3C-SiC (space group F-43m), Br on C's site, charge +3, no free-carrier scattering | HSE06 (partly with r2SCAN force constants) + T-matrix and Boltzmann transport (remark: the same calculation in r2SCAN missed its lab check on dopants that give free carriers; the defect's scattering is probably a little low; may not be converged in the phonon mesh; rough, as it's largely extrapolated to long waves; from a small supercell, whose images affect the defect strongly) | lattice part of the thermal conductivity at 300 K with 1 × 10²¹ defects per cm³ 77.7 W/m·K
ZB InP, Zr_{In}, charge +1, no free-carrier scattering | PBEsol (partly with r2SCAN force constants) + T-matrix and Boltzmann transport (remark: the same calculation in r2SCAN missed its lab check on dopants that give free carriers; the defect's scattering is probably a little low) | lattice contribution to the thermal conductivity at 300 K with 1 × 10¹⁷ defects per cm³ 51.0 W/m·K | lattice thermal conductivity at 300 K for a defect concentration of 1 × 10¹⁸ cm⁻³ 49.8 W/m·K | lattice thermal conductivity at 300 K for a defect concentration of 1 × 10¹⁹ cm⁻³ 41.6 W/m·K | kph (300 K, defect conc. 1e20 cm⁻³) 22.8 W/m·K | lattice part of the thermal conductivity at 300 K with 1 × 10²¹ defects per cm³ 10.1 W/m·K
wurtzite AlN, O_{i}, charge +1, 1 unpaired electron, no free-carrier scattering, 1e20 defects/cm³ | HSE06 (partly with r2SCAN force constants) + T-matrix and Boltzmann transport (remark: the same calculation in r2SCAN missed its lab check on dopants that give free carriers; the defect's scattering is probably a little low; leaves out scattering by the defect's spin or reorientation) | in-plane (⊥ c) lattice thermal conductivity at 300 K 191 W/m·K | lattice thermal conductivity along the c axis at 300 K 175 W/m·K
zinc-blende InAs (space group F-43m), Si on As's site, charge -1, no free-carrier scattering, 1e20 defects/cm³ | r2SCAN + T-matrix and Boltzmann transport (remark: this method missed its lab check on dopants that give free carriers; the defect's scattering is probably a little low; the host's gap nearly or wholly closes in this functional) | phonon thermal conductivity at 300 K with defect-induced force-constant changes but no mass difference 21.9 W/m·K
alpha-Al2O3, Nb_{Al}, charge +2, no free-carrier scattering, 1e20 defects/cm³, averaged over directions | HSE06 (partly with r2SCAN force constants) + T-matrix and Boltzmann transport (remark: the same calculation in r2SCAN missed its lab check on dopants that give free carriers; the defect's scattering is probably a little low; may not be converged in the phonon mesh) | phonon thermal conductivity at 300 K with defect-induced force-constant changes but no mass difference 31.0 W/m·K
rutile SnO2 (space group P4_2/mnm, tetragonal), Pt_{Sn}, neutral, 1e20 defects/cm³, averaged over directions | HSE06 (partly with r2SCAN force constants) + T-matrix and Boltzmann transport (remark: the same calculation in r2SCAN missed its lab check) | κ_lat at 300 K with the defects modeled as pure mass disorder 41.3 W/m·K | phonon thermal conductivity at 300 K with defect-induced force-constant changes but no mass difference 43.5 W/m·K
zinc-blende GaP, Co_{Ga}, charge -1, 3 unpaired electrons, no free-carrier scattering | HSE06 (partly with r2SCAN force constants) + T-matrix and Boltzmann transport (remark: the same calculation in r2SCAN missed its lab check on dopants that give free carriers; the defect's scattering is probably a little low; leaves out scattering by the defect's spin or reorientation; the change in the bonds probably reaches beyond the atoms calculated) | lattice contribution to the thermal conductivity at 300 K with 1 × 10¹⁷ defects per cm³ 114 W/m·K | lattice thermal conductivity at 300 K for a defect concentration of 1 × 10¹⁸ cm⁻³ 114 W/m·K | lattice thermal conductivity at 300 K for a defect concentration of 1 × 10¹⁹ cm⁻³ 111 W/m·K | kph (300 K, defect conc. 1e20 cm⁻³) 90.9 W/m·K | lattice part of the thermal conductivity at 300 K with 1 × 10²¹ defects per cm³ 44.6 W/m·K
diamond (C), Mg_{i}, charge +2, no free-carrier scattering | HSE06 (partly with r2SCAN force constants) + T-matrix and Boltzmann transport (remark: the same calculation in r2SCAN missed its lab check on dopants that give free carriers; from a small supercell, whose images affect the defect strongly) | lattice contribution to the thermal conductivity at 300 K with 1 × 10¹⁷ defects per cm³ 2590 W/m·K | lattice thermal conductivity at 300 K for a defect concentration of 1 × 10¹⁸ cm⁻³ 2410 W/m·K | lattice thermal conductivity at 300 K for a defect concentration of 1 × 10¹⁹ cm⁻³ 1580 W/m·K | kph (300 K, defect conc. 1e20 cm⁻³) 674 W/m·K | lattice part of the thermal conductivity at 300 K with 1 × 10²¹ defects per cm³ 260 W/m·K